Li2MnH4 (Fd-3m)
functional: HSE06
theoretical energy gap: 3.92 eV

Tl3(CO3)Cl (P63/mmc)
functional: r2SCAN+rVV10
cell volume per atom: 21.0 Å³/atom

Zn2TcO4 (Imma)
functional: r2SCANh
cell volume per atom: 11.1 Å³/atom

Y2Pt2In (P4/mbm)
functional: PBE
ρ: 10.15 g cm⁻³
signed distance to the hull of all other phases (positive above): 23 meV atom⁻¹
E_coh: 5.44 eV atom⁻¹
DOS at the Fermi level: 0.64 per eV per atom

CsCoF4 (Cmcm)
functional: r2SCAN+U
ρ: 3.68 g cm⁻³
signed distance to the hull of all other phases (positive above): 64 meV atom⁻¹

Na3Mn4N4 (P4/mmm)
functional: r²SCAN
ρ: 3.72 g cm⁻³
E_coh: 3.55 eV atom⁻¹
DOS at the Fermi level: 0.276 per eV per atom

lambda-Ta2O5 (Pbam)
functional: r²SCAN
ρ: 8.51 g cm⁻³
signed distance to the hull of all other phases (positive above): 22 meV atom⁻¹
E_coh: 7.37 eV atom⁻¹
experiment: Ta2O5 (phase not stated): cohesive energy 7.16 eV per atom (atomization enthalpy at 298 K, from measured heats, thermochemical cycle); Ta2O5 (β, orthorhombic): density 8.18 g/cm³

(HCl)(AsCl4)(Cl2)Cl (P-1)
functional: r2SCAN+rVV10
signed distance to the hull of all other phases (positive above): 35 meV atom⁻¹

BaMn2Sb2 (I4/mmm)
functional: r2SCAN+rVV10
cell volume per atom: 27.6 Å³/atom

BiAuSe2 (C2/m), NM calculation
functional: r2SCAN+rVV10
cell volume per atom: 24.0 Å³/atom

NbC (P63/mmc)
functional: r²SCAN
ΔEf: -0.62 eV atom⁻¹
experiment: NbC (NaCl type, Fm-3m): formation enthalpy -139.8 kJ/mol

GeBr3 (C2/m)
functional: r2SCAN+D4
cell volume per atom: 35.6 Å³/atom